First-principles data

crystal; space group; functional; volume per atom [Å^3/atom]
rhombohedral Na3Cd3RuO8; R-3m; r2SCAN; 13.4
cubic MgRhCuAu; F-43m; r2SCAN; 14.5
orthorhombic Mg2ZnAl; Amm2; r2SCAN; 18.6
rhombohedral CeIrH6; R-3m; r2SCAN; 9.1